formula; space group; case; method; remark; result
palladium tantalum selenide PdTa₂Se₅; -; ultrathin sheet; HSE06 hybrid DFT; doubtful: the step to a band edge, which was taken from another method's bands, may not hold here; work function 5.18 eV
In₅P₃Sb₂; Cm, monoclinic; neutral point defect V_In (site 4 of 5), 30 atoms per supercell; DFT (PBEsol); -; calculated energy gap between occupied and unoccupied states 0.000 eV
Ge₃C; P6₃mc, hexagonal; (10-10) surface, film thickness 15.6 Å; DFT (PBEsol); -; work function 4.74 eV
trigonal Se; -; neutral point defect V_Se, relative to the pure elements, supercell of 27 atoms; DFT-LDA; doubtful: it includes the strain energy of another functional's geometry; formation energy E_f 1.38 eV
hafnium tin sulfide HfSnS₄; C2/m, monoclinic; ultrathin sheet, 1-layer-thick film; DFT-LDA; -; ionization energy 6.69 eV
CeBaO₂F₂; R3m, rhombohedral; -; SevenNet-l3i5 (machine-learned potential); without LO-TO splitting; highest phonon wavenumber at q = 0 (without LO–TO splitting) 585 cm⁻¹
Pb₆S₃SeTe₂; P2/m, monoclinic; -; r2SCAN meta-GGA; -; "calculated width of the largest electronic gap close to EF 0.492 eV; calculated energy gap between occupied and unoccupied states 0.492 eV"
WSeTe; -; ultrathin sheet; DFT (PBE); doubtful; electron affinity 3.80 eV